Computed values

ordered In0.5Ga0.5N (R3m, No. 160), (11-20) surface, film 5.0 angstroms in thickness by PET-MAD-S 1.6 (machine-learned potential) → surface energy σ 1.57 J/m^2